r2SCAN+D3(BJ) predicts that CdSbO2F (space group P21/m) has a conduction-band effective mass of 1.18 m_0.
PBEsol gives Zr3TiN4O2 (space group Cm) (remark: doubtful) a conduction-band effective mass of 1.13 m_0.